| Crystal | Case | Theory | Remark | Calculated mean energy of the majority-spin Mn d level in the gap relative to the VBM [eV] | Calculated minimum energy of the spin-majority Mn d level in the band gap, measured from the valence band maximum [eV] | Calculated E_top of the majority-spin Mn d gap level − E_VBM [eV] | Occupancy of the majority-spin Mn d-like gap state [%] | Manganese share of the majority-spin Mn d band in the band gap [%] |
|---|---|---|---|---|---|---|---|---|
| SiGe (F-43m) with Mn on 1.56% of the Si sites (3.7×10²⁰ cm⁻³) | ordered alloy, periodic array of neutral dopants, at the undoped r2SCAN lattice, no spin-orbit coupling | LAK on r²SCAN geometries | not checked against measurements; the valence band edge is ill-defined | 0.060 | 0.04 | 0.080 | 98 | 26 |